Calculated properties

a mean-field microkinetic model on optB88-vdW//rev-vdW-DF2 (worse than guessing on published processes) gives thermal ALD of CuAl on Al/Cu-terminated η2-CuAl(001) (axes b < c < a) from Cu(acac)2, then Al(CH3CH(CH2)CH3)3 (doses: 10 Pa for 2 s then 100 Pa for 10 s, with 5 s purges, acac: acetylacetonate) (remark: this model missed its lab check; growth from the precursor alone may be false; the precursor already loosens a ligand as it lands; the model has no sink for the precursor's carbon, so any that stays limits growth; saturation is unsure, as dense layers rebuild the surface; no growth of CuAl, with solid Al2O3 favoured; that may be false, as this functional puts deposition too far uphill; the co-reactant alone keeps depositing its own metal) a net growth per cycle (GPC) of Al at 100 °C of 0.00 atoms/nm², a net growth per cycle (GPC) of Cu at 100 °C of 0.00 atoms/nm², a net growth per cycle (GPC) of Al at 200 °C of 0.00 atoms/nm² and a net growth per cycle (GPC) of Cu at 200 °C of 0.00 atoms/nm².